Calculated properties

one H2O molecule on free-standing monolayer h-BN with a triangular nine-atom hole (six B and three N) whose 9 rim atoms each carry one H was studied in r2SCAN+rVV10 (remark: r2SCAN+rVV10 missed its lab check on the few such cases measured), where its adsorption energy (in its physisorption well on the way in, negative if bound) equals -0.530 eV, its intrapore well energy relative to the isolated guest equals -0.53 eV and its adsorption energy (in its physisorption well on the way out, negative if bound) equals -0.450 eV.
AlMe2Cl adsorbed on β-Si3N4(0001) with 6.0 F and 6.0 NH per nm² (coverage 0.67 per nm², intact) was studied in r2SCAN+rVV10 (remark: not checked against measurements), where its E_ads (vs. ½ [AlMe2Cl]2) equals -0.18 eV.
Within RPBE-D3(0) on r2SCAN+rVV10 geometries, one Xe atom on free-standing monolayer h-BN with a four-atom hole (one N and its three neighbours) whose 6 rim atoms are replaced by O (remark: r2SCAN+rVV10 missed its lab check on the few such cases measured) is found to have an adsorption energy E_ads in the physisorbed state (negative when bound) of -0.147 eV.
Within RPBE on rescaled rev-vdW-DF2 geometries, atomic P on the Al-terminated γ-TiAl(110) surface (indices of the four-atom cell, 1.5 P atoms/nm², most stable site) (remark: the same calculation in rev-vdW-DF2 missed its lab check on pure metals) is found to have an E_ads(P) vs. PH₃(g) − 3/2 H₂(g) (exothermic if < 0) of -1.13 eV.
AlMe3 adsorbed on fluorinated rutile TiO2(110), with 5.2 terminal F and 5.2 bridging F per nm² (coverage 0.87 per nm², intact) was studied in r2SCAN+rVV10 (remark: not checked against measurements; the gap nearly closes, so it's sensitive to the cell and method; depends on the slab's thickness; the surface is metastable, as it has a lower form; at best metastable, as a reacted form is lower in r2SCAN+rVV10), where its adsorption energy referenced to half a gas-phase Al2Me6 dimer equals 0.16 eV.
the nitrogen atom adsorbed on the (100) surface of rhodium (1.7 N atoms/nm², most stable site) was studied in RPBE on rescaled rev-vdW-DF2 geometries (remark: the same calculation in rev-vdW-DF2 missed its lab check on pure metals), where its E_ads(N) vs. NH₃(g) − 3/2 H₂(g) (exothermic if < 0) equals 0.71 eV.
one Ar atom on free-standing monolayer h-BN with a four-atom hole (one N and its three neighbours) whose 6 rim atoms each carry one H was studied in HSE06-D3(BJ) on r2SCAN+rVV10 geometries (remark: r2SCAN+rVV10 missed its lab check on the few such cases measured), where its adsorption energy E_ads in the physisorbed state (negative when bound) equals -0.120 eV.
Within RPBE//r2SCAN+rVV10, the reaction InCH3(g) → InCH3* (adsorption of a growth species) on clean GaAs(111)B-(2×2) surface (1.66 nm² cell) (remark: not checked against measurements; a bond of the slab itself opens) is found to have an E_ads (negative for exothermic adsorption) of -0.83 eV.
Within rev-vdW-DF2 on r2SCAN+rVV10 geometries, free-standing porous graphene (one hexagon of six atoms removed, all 6 edge atoms singly H-terminated) with one CH₄ molecule on it (remark: r2SCAN+rVV10 missed its lab check on the few such cases measured) is found to have an adsorption energy E_ads in the physisorbed state (negative when bound) of -0.155 eV.
trimethylaluminum (TMA) on H-terminated Ge(111) (one H per top-layer Ge atom) (coverage 0.80 per nm², intact) was studied in rev-vdW-DF2//r2SCAN+rVV10 (remark: not checked against measurements), where its adsorption energy referenced to half a gas-phase Al2Me6 dimer equals 0.01 eV.
Within r2SCAN+rVV10, adsorbed AlCl₃ on bare Re(0001) (coverage 0.95 per nm², intact) (remark: this method missed its lab check) is found to have an adsorption energy with respect to 1/2 Al₂Cl₆(g) of -1.91 eV.
the oxygen atom adsorbed on the (110) surface of niobium (1.6 O atoms/nm², most stable site) was studied in r2SCAN+rVV10 on rescaled rev-vdW-DF2 geometries (remark: the same calculation in rev-vdW-DF2 missed its lab check on pure metals), where its formation energy of adsorbed O from H₂O(g) with H₂(g) as by-product (negative means exothermic) equals -2.70 eV.
AlCl3 adsorbed on GaN(0001), with H on three in four of the top Ga atoms (coverage 0.95 per nm², intact) was studied in ωB97M-V//r2SCAN+rVV10 (remark: not checked against measurements; partly dissociated, with a bond stretched by over 18%; the slab has an unscreened polarization field; a bond of the surface opens), where its adsorption energy with respect to 1/2 Al₂Cl₆(g) equals -1.61 eV.
AlMe2Cl adsorbed on Si0.5Ge0.5(100)-(2×1), with one Cl on each dimer atom (coverage 0.82 per nm², intact) was studied in r2SCAN+rVV10 (remark: not checked against measurements; one random arrangement of the alloy; at best metastable, as a reacted form is lower in r2SCAN+rVV10), where its E_ads (vs. ½ [AlMe2Cl]2) equals 0.20 eV.
Within rev-vdW-DF2//r2SCAN+rVV10, AlMe3 adsorbed on AlN(10-10), with one NH2 on each top Al and one H on each top N (coverage 1.08 per nm², intact) (remark: not checked against measurements) is found to have an adsorption energy referenced to half a gas-phase Al2Me6 dimer of -0.79 eV.
Within r2SCAN+rVV10, AlCl₃ adsorbed on Ru(0001)-(2×2)-O with 0.25 ML O in hcp hollows (coverage 0.99 per nm², intact) (remark: not checked against measurements) is found to have an adsorption energy with respect to 1/2 Al₂Cl₆(g) of -1.84 eV.
Within HSE06-D3(BJ) on r2SCAN+rVV10 geometries, one argon atom on suspended monolayer 1H-MoS₂ with a single top-side sulfur vacancy (remark: r2SCAN+rVV10 missed its lab check on the few such cases measured) is found to have an adsorption energy (in its physisorption well on the upper side, negative if bound) of -0.192 eV.
AlMe2Cl on the (100) face of bare MgO (coverage 0.71 per nm², intact) was studied in RPBE-D3//r2SCAN+rVV10 (remark: not checked against measurements), where its E_ads (vs. ½ [AlMe2Cl]2) equals -1.62 eV.
Within RPBE-D3(0) on r2SCAN+rVV10 geometries, one Ar atom on free-standing graphene with a six-atom hole (one ring) (remark: r2SCAN+rVV10 missed its lab check on the few such cases measured) is found to have an adsorption energy E_ads in the physisorbed state (negative when bound) of -0.085 eV.
AlMe2Cl adsorbed on a free monolayer of MoS2, with one top S in 16 missing (coverage 0.72 per nm², intact) was studied in ωB97M-V//r2SCAN+rVV10 (remark: not checked against measurements), where its E_ads (vs. ½ [AlMe2Cl]2) equals -0.08 eV.
Within rev-vdW-DF2//r2SCAN+rVV10, the reaction As4(g) → As4* (adsorption of a growth species) on clean GaP(001)-2×4 with mixed dimers (2.36 nm² cell) (remark: not checked against measurements) is found to have an adsorption energy (negative if bound) of -0.83 eV.
AlCl3 adsorbed on amorphous SiO2 with 4.1 F per nm² (coverage 0.69 per nm², intact) was studied in HSE06-D3//r2SCAN+rVV10 (remark: not checked against measurements; one small patch, and a learned potential made the glass; the surface is metastable, as it has a lower form), where its adsorption energy with respect to 1/2 Al₂Cl₆(g) equals -0.19 eV.
Within ωB97M-V//r2SCAN+rVV10, AlMe2Cl adsorbed on hydroxylated monoclinic HfO2(-111), with 2.3 terminal OH and 2.3 bridging OH per nm² (coverage 0.76 per nm², intact) (remark: not checked against measurements) is found to have an E_ads (vs. ½ [AlMe2Cl]2) of -1.78 eV.
dimethylaluminum chloride on Si(100)(2×1) with one F on every dimer atom (coverage 0.85 per nm², intact) was studied in r2SCAN+rVV10 (remark: not checked against measurements; at best metastable, as a reacted form is lower in r2SCAN+rVV10), where its E_ads (vs. ½ [AlMe2Cl]2) equals -0.20 eV.